Computed values

Compound; Symmetry; Case; Functional; Result
Ba2PbTiO6; Pmm2; -3.6% uniaxial strain along [100], other dimensions held; DFT (r2SCAN); "E_strain 17.62 meV per atom; uniaxial stress σ (positive in tension) -10.84 GPa"
AlBN2; P3m1; (0001) biaxial strain, ε = -3%; DFT-PBE; "E_strain 29.12 meV per atom; average in-plane stress (tensile positive) -19.55 GPa"
tin germanide (SnGe); R3m; (0001) biaxial strain, ε = +3%; MACE-MPA-0 (machine-learned potential); "E_strain 11.65 meV per atom; average in-plane stress (tensile positive) 2.018 GPa"
wurtzite CuCl; P63mc; +1% biaxial strain in the (0001) plane; DFT-PBE; "E_strain 0.595 meV per atom; average in-plane stress (tensile positive) 0.638 GPa"
tantalum vanadium molybdenum phosphide (Ta2VMoP4); Pm; +2% uniaxial deformation along [010], cell otherwise fixed; PET-OMAD-S (machine-learned potential); "E_strain 4.426 meV per atom; uniaxial stress σ (positive in tension) 4.671 GPa"
TaRuIrCo; Pmmm; -1% biaxial strain in the (100) plane; PET-OMat-S (machine-learned potential); "E_strain 3.008 meV per atom; average in-plane stress (tensile positive) -3.552 GPa"
Ge9Si; I-4m2; +0.75% shear strain between [100] and [001]; PBE+D3(BJ); "E_strain 0.246 meV per atom; shear stress 0.455 GPa"
AgNi intermetallic; P4/mmm; -2.4% uniaxial deformation along [001]; CHGNet 0.3.0 (machine-learned potential); "E_strain 2.055 meV per atom; uniaxial stress σ (positive in tension) -1.835 GPa"
cobalt tungsten phosphide (CoWP); Pnma; +1% equibiaxial strain in (001), other strain components zero; DFT-PBE; "E_strain 4.416 meV per atom; average in-plane stress (tensile positive) 5.754 GPa"
YSc2InN4; I4/mmm; -4.5% uniaxial strain along [110]; DFT-PBE; "E_strain 25.96 meV per atom; uniaxial stress σ (positive in tension) -14.78 GPa"
Cu7Ni intermetallic; Fm-3m; (001) biaxial strain, ε = -1.6%; GFN1-xTB (tight binding); "E_strain 1.177 meV per atom; average in-plane stress (tensile positive) -1.022 GPa"
TiW2 intermetallic; Cmmm; (001) biaxial strain, ε = -0.75%; EAM (force field); "E_strain 2.539 meV per atom; average in-plane stress (tensile positive) -3.355 GPa"
LaFeNi4 intermetallic; P-6m2; +2.4% equibiaxial strain in (11-20), other strain components zero; CHGNet 0.3.0 (machine-learned potential); "E_strain 15.42 meV per atom; average in-plane stress (tensile positive) 6.746 GPa"
w-BN; P6_3mc; (0001) biaxial strain, ε = -2.25%; DFT (r2SCAN); "E_strain 22.31 meV per atom; average in-plane stress (tensile positive) -27.55 GPa"
Li2HfMoO6; R3; -1.6% biaxial strain in the (0001) plane; revPBE; "E_strain 5.127 meV per atom; average in-plane stress (tensile positive) -4.425 GPa"
Zr3Mo3Bi2 intermetallic; R32; -3% equibiaxial strain in (0001), other strain components zero; PET-MAD-S 1.6 (machine-learned potential); "E_strain 41.72 meV per atom; average in-plane stress (tensile positive) -12.38 GPa"
PtPd2NiSi4; P4mm; -2.4% biaxial strain in the (001) plane; DFT-PBEsol; "E_strain 15.11 meV per atom; average in-plane stress (tensile positive) -7.494 GPa"
MgCd4Te5; Imm2; +1.2% biaxial strain in the (010) plane; DFT-PBE; "E_strain 1.667 meV per atom; average in-plane stress (tensile positive) 0.707 GPa"
L1₀-ordered AgAu; -; +3% uniaxial deformation along [100], cell otherwise fixed; EAM (force field); "E_strain 8.572 meV per atom; uniaxial stress σ (positive in tension) 5.066 GPa"
Zn5S3Se2; R3m; -1.2% uniaxial deformation along [1-100]; Stillinger-Weber (force field); "E_strain 0.791 meV per atom; uniaxial stress σ (positive in tension) -1.001 GPa"
In2SeS; -; freestanding sheet, ε_biax = -1.2% in plane; DFT-PBEsol; "E_strain 3.004 meV per atom; average in-plane stress (tensile positive) -0.972 N/m"
Co4GeSi3; P2_1; +1% uniaxial deformation along [001]; DFT-PBEsol; "E_strain 0.952 meV per atom; uniaxial stress σ (positive in tension) 2.884 GPa"
CuPt-ordered GaInAs2; -; (0001) biaxial strain, ε = +1%; PET-OMAD-S (machine-learned potential); "E_strain 1.840 meV per atom; average in-plane stress (tensile positive) 1.164 GPa"
magnesium zinc oxide (MgZnO2); P-3m1; -1.2% uniaxial deformation along [11-20]; PET-MAD-S 1.6 (machine-learned potential); "E_strain 1.130 meV per atom; uniaxial stress σ (positive in tension) -3.242 GPa"